Computed values

Formula  Case  Functional  Remark  QCC C_Q for Zn-67 [MHz]
amorphous indium zinc oxide with an atomic In:Zn ratio of 1:3  Zn atom (bonded to 4 O; 3.69 Å from the defect) at an O vacancy holding one H (charge +1; as H on metal; the missing O was bonded to 4 Zn; nearest metals Zn at 1.9 Å, Zn at 2.0 Å, Zn at 2.0 Å, Zn at 3.0 Å and Zn at 3.5 Å)  LAK on r2SCAN geometries  such values missed their lab check; a learned potential made the glass; the sign means little, as η is near 1  27.5
amorphous Ga-Zn oxide (Ga:Zn = 1:2)  Zn atom (bonded to 5 O at 1.91 to 2.48 Å), defect-free, quenched sample 4  LAK on r2SCAN geometries  such values missed their lab check; a learned potential made the glass  34.4